Calculated properties

Q: What does HLE17 give for a (001)-oriented slab of ScZr<sub>8</sub> (thickness: approx. 9 Å)?
A: The mean density of states in a window of roughly ±0.2 eV centred on E<sub>F</sub> is 1.922 states/eV per atom.

Q: What does HSE give for Mg<sub>2</sub>Pd<sub>3</sub>Sb [P-3m1]?
A: The mean density of states in a window of roughly ±0.2 eV centred on E<sub>F</sub> is 0.284 states/eV per atom.

Task: estimate the r²SCAN result for TmPtSb [F-43m].
Answer: mean density of states in a window of roughly ±0.2 eV centred on E<sub>F</sub> 2.922 states/eV per atom, average band velocity magnitude at E<sub>F</sub> 0.646 10⁵ m/s, electron spin polarization in an energy window around E<sub>F</sub> -92.58 % and maximum site-projected spin moment 1.714 μB

Q: What does r²SCAN give for NaCu<sub>4</sub>S<sub>4</sub> [P-3m1]?
A: The mean density of states in a window of roughly ±0.2 eV centred on E<sub>F</sub> is 0.249 states/eV per atom.

Task: estimate the GGA-PBEsol result for the (010) surface of Pt5Cu7 [C2/m] (12.1 Å film).
Answer: mean density of states in a window of roughly ±0.2 eV centred on E<sub>F</sub> 0.674 states/eV per atom

Q: What does GGA-PBEsol give for a (010)-oriented Pd<sub>13</sub>Ni<sub>2</sub> surface [P-1] (film 12.6 angstroms in thickness)?
A: The mean density of states in a window of roughly ±0.2 eV centred on E<sub>F</sub> is 1.763 states/eV per atom, the electron spin polarization in an energy window around E<sub>F</sub> is -43.54 % and the maximum site-projected spin moment is 1.016 μB.

Task: estimate the r²SCAN result for Sc<sub>2</sub>HfP<sub>2</sub> [P4/mbm].
Answer: mean density of states in a window of roughly ±0.2 eV centred on E<sub>F</sub> 0.738 states/eV per atom

Task: estimate the GGA-PBEsol result for the (11-20) surface of BaMgAu2Al2 [P-3m1] (6.7 Å film).
Answer: mean density of states in a window of roughly ±0.2 eV centred on E<sub>F</sub> 0.684 states/eV per atom

Q: What does r²SCAN give for Nb<sub>5</sub>CrMn<sub>4</sub> [P4/mmm]?
A: The mean density of states in a window of roughly ±0.2 eV centred on E<sub>F</sub> is 0.415 states/eV per atom, the electron spin polarization in an energy window around E<sub>F</sub> is -31.79 % and the maximum site-projected spin moment is 1.086 μB.

Task: estimate the DFT-LDA result for CrPd<sub>2</sub>Au<sub>6</sub> [C2/m] (remark: not the ground state).
Answer: mean density of states in a window of roughly ±0.2 eV centred on E<sub>F</sub> 0.479 states/eV per atom, electron spin polarization in an energy window around E<sub>F</sub> 28.59 % and maximum site-projected spin moment 3.635 μB

Task: estimate the mBEEF result for a (100)-oriented ScGeO surface [P4/nmm] (film 7.4 angstroms in thickness).
Answer: mean density of states in a window of roughly ±0.2 eV centred on E<sub>F</sub> 0.300 states/eV per atom

Q: What does HSE03 give for a (11-20)-oriented Y<sub>4</sub>CuZn<sub>2</sub>Ga surface [R-3m] (film 9.9 angstroms in thickness)?
A: The mean density of states in a window of roughly ±0.2 eV centred on E<sub>F</sub> is 0.893 states/eV per atom.

Q: What does DFT-LDA give for a 2D slab of Co<sub>2</sub>AsTe<sub>2</sub> [P6<sub>3</sub>/mmc] (1 monolayer)?
A: The mean density of states in a window of roughly ±0.2 eV centred on E<sub>F</sub> is 0.617 states/eV per atom.

Q: What does DFT-LDA give for a (10-10)-oriented FeCo<sub>2</sub> surface [P-3m1] (film 10.2 angstroms in thickness)?
A: The mean density of states in a window of roughly ±0.2 eV centred on E<sub>F</sub> is 1.144 states/eV per atom, the electron spin polarization in an energy window around E<sub>F</sub> is -70.84 % and the maximum site-projected spin moment is 2.747 μB.

Q: What does GGA-PBEsol give for the (100) surface of Ni5In [Cmmm] (3.6 Å film)?
A: The mean density of states in a window of roughly ±0.2 eV centred on E<sub>F</sub> is 1.520 states/eV per atom, the electron spin polarization in an energy window around E<sub>F</sub> is -65.32 % and the maximum site-projected spin moment is 0.612 μB.

Q: What does LDA+SOC give for a (100)-oriented slab of TiPt<sub>8</sub> (thickness: approx. 8 Å)?
A: The mean density of states in a window of roughly ±0.2 eV centred on E<sub>F</sub> is 1.260 states/eV per atom.